Calculated properties

PBEsol predicts that MgHgO2 (R-3m) (-1.2% uniaxial strain along [0001]) has a strain energy E_s of 2.292 meV/atom and a uniaxial normal stress (compression negative) of -4.544 GPa.
r2SCAN gives Ba2 In1 O6 P1 (Fm-3m, cubic) (+2.25% biaxial (001) strain at constant perpendicular cell length) a strain energy E_s of 13.76 meV/atom and a mean in-plane stress σ_∥ (positive = tensile) of 7.385 GPa.
r2SCAN predicts that CsKZrF6 (P312) (-3% biaxial strain in the (10-10) plane) has a strain energy E_s of 2.431 meV/atom and a mean in-plane stress σ_∥ (positive = tensile) of -0.567 GPa.
BLYP predicts that α-cristobalite GeO2 (P41212) (+3% biaxial strain in the (110) plane, other dimensions held) has a strain energy E_s of 3.380 meV/atom and a mean in-plane stress σ_∥ (positive = tensile) of 1.342 GPa.
r2SCAN gives ordered Sn0.5Ge0.25Si0.25 (R3m, rhombohedral) (-3% biaxial strain parallel to (0001)) a strain energy E_s of 24.09 meV/atom and a mean in-plane stress σ_∥ (positive = tensile) of -4.742 GPa.
r2SCAN predicts that AlAs (P42/mnm) (-2.4% uniaxial strain along [110]) has a strain energy E_s of 3.271 meV/atom and a uniaxial normal stress (compression negative) of -1.780 GPa.
GFN1-xTB (tight binding) predicts that rock-salt indium arsenide (Fm-3m, cubic) (-1% biaxial strain parallel to (001)) has a strain energy E_s of 3.713 meV/atom and a mean in-plane stress σ_∥ (positive = tensile) of -3.074 GPa.
MACE-MPA-0 (machine-learned potential) predicts that Sc3Hf2AlRh6 (Immm) (-1.2% biaxial strain in the (010) plane) has a strain energy E_s of 2.397 meV/atom and a mean in-plane stress σ_∥ (positive = tensile) of -1.913 GPa.
GFN1-xTB (tight binding) predicts that ordered AlP0.25As0.75 (P-4m2, tetragonal) (+2% biaxial strain parallel to (001)) has a strain energy E_s of 4.220 meV/atom and a mean in-plane stress σ_∥ (positive = tensile) of 1.529 GPa.
PET-OMAD-S (machine-learned potential) predicts that Al2 Ga3 N4 P1 (R3m, rhombohedral) (+1% biaxial strain parallel to (10-10)) has a strain energy E_s of 2.313 meV/atom and a mean in-plane stress σ_∥ (positive = tensile) of 2.876 GPa.
r²SCAN+D3(BJ) gives Ca1 Cl2 N2 (C2/m, monoclinic) (+2.4% biaxial (001) strain at constant perpendicular cell length) a strain energy E_s of 3.537 meV/atom and a mean in-plane stress σ_∥ (positive = tensile) of 0.880 GPa.
PET-MAD-S 1.6 (machine-learned potential) gives ordered Mg0.5Cd0.5Te (P-4m2, tetragonal) (+3% biaxial (001) strain at constant perpendicular cell length) a strain energy E_s of 14.01 meV/atom and a mean in-plane stress σ_∥ (positive = tensile) of 2.082 GPa.
optB88-vdW gives Pb1 Sn1 Te2 (R3m, rhombohedral) (uniaxial strain ∥ [1-100]: +1.2%) a strain energy E_s of 0.533 meV/atom and a uniaxial normal stress (compression negative) of 0.415 GPa.
Tersoff (force field) predicts that wurtzite gallium nitride (P6_3mc, hexagonal) (uniaxial strain ∥ [11-20]: +2.4%) has a strain energy E_s of 5.303 meV/atom and a uniaxial normal stress (compression negative) of 6.285 GPa.
MEAM (force field) predicts that Ti3Pt4 (I4/mmm) (+0.8% uniaxial strain along [100]) has a strain energy E_s of 0.128 meV/atom and a uniaxial normal stress (compression negative) of 0.326 GPa.
r2SCAN gives ordered CdSn0.5Si0.5P2 (I-4, tetragonal) (-2.4% biaxial strain parallel to (110)) a strain energy E_s of 11.60 meV/atom and a mean in-plane stress σ_∥ (positive = tensile) of -3.346 GPa.
PET-MAD-S 1.6+D3(BJ) (machine-learned potential) gives Ba4Se3Te (I4/mmm) (+0.5% uniaxial strain along [110]) a strain energy E_s of 0.179 meV/atom and a uniaxial normal stress (compression negative) of 0.273 GPa.
r2SCAN gives wurtzite CdO (P63mc) (+2% uniaxial strain along [1-100], other dimensions held) a strain energy E_s of 2.732 meV/atom and a uniaxial normal stress (compression negative) of 2.858 GPa.
r2SCAN gives silica (P2_1/c, monoclinic) (-2.4% biaxial (001) strain at constant perpendicular cell length) a strain energy E_s of 1.134 meV/atom and a mean in-plane stress σ_∥ (positive = tensile) of -1.038 GPa.
r²SCAN+D3(BJ)-ATM+SOC gives hafnium tungstate (P-3m1, trigonal) (+0.8% biaxial strain parallel to (0001)) a strain energy E_s of 0.782 meV/atom and a mean in-plane stress σ_∥ (positive = tensile) of 0.972 GPa.
MACE-MPA-0+D3(BJ) (machine-learned potential) predicts that Al2S3 (C2/m) (-3% biaxial strain in the (001) plane, other dimensions held) has a strain energy E_s of 17.55 meV/atom and a mean in-plane stress σ_∥ (positive = tensile) of -4.581 GPa.
PET-OMat-S (machine-learned potential) gives Cd1 Hg1 Mg2 Te6 Zn2 (P2, monoclinic) (-1.2% biaxial strain parallel to (001)) a strain energy E_s of 2.168 meV/atom and a mean in-plane stress σ_∥ (positive = tensile) of -0.969 GPa.
SCAN gives HfAuAl (F-43m) (-0.5% biaxial strain in the (001) plane) a strain energy E_s of 0.717 meV/atom and a mean in-plane stress σ_∥ (positive = tensile) of -1.121 GPa.
r2SCAN gives wurtzite beryllium telluride (+1.2% biaxial strain parallel to (0001)) a strain energy E_s of 2.916 meV/atom and a mean in-plane stress σ_∥ (positive = tensile) of 1.695 GPa.